DFT results

r2SCAN gives Y2Sc2InGa2N7 (space group Imm2) (+2% biaxial strain in the (010) plane) an effective mass of electrons of 0.41 m₀.
revPBE predicts that monoclinic Fe₃PtNi₂ (space group C2/m) has a calculated E_gap of 0.00 eV.